At the r²SCAN level, CaTeO3 in P21 shows a NLO coefficient d<sub>powder</sub> of 1.21 pm/V, a maximum SHG coefficient d for parallel pump and harmonic polarizations of 2.03 pm/V and a Miller's delta of 0.101 pm/V.

At the r²SCAN+rVV10 level, Bi<sub>3</sub>GaS<sub>6</sub> in Cmc2<sub>1</sub>, orthorhombic (at a temperature of 300 K) shows a third-order force as a percentage of the second-order force for classical thermal displacements of 20, a four-phonon share of heat-carrying phonon scattering in per cent of 23 and an off-diagonal contribution to lattice thermal conductivity in percent of 45.

At the r²SCAN level, Sb<sub>4</sub>O<sub>5</sub>Br<sub>2</sub> in P2<sub>1</sub>/c, monoclinic shows a high-frequency dielectric constant ε<sub>∞</sub> of 4.96, an ionic dielectric constant ε<sub>ion</sub> of 21.5, a refractive index (RI) of 2.23, a birefringence of 0.118, a below-gap reflectance of 0.145 and a high-frequency polarizability α<sub>∞</sub> of 31.7 Å³ per formula unit.

According to r²SCAN+U and HSE06, Zn<sub>2</sub>V<sub>3</sub>O<sub>8</sub> in P1, triclinic has a high-frequency dielectric constant ε<sub>∞</sub> of 4.84, an ionic dielectric constant ε<sub>ion</sub> of 19.3, a refractive index (RI) of 2.20, a birefringence of 0.386, a below-gap reflectance of 0.141 and a high-frequency polarizability α<sub>∞</sub> of 18.9 Å³ per formula unit.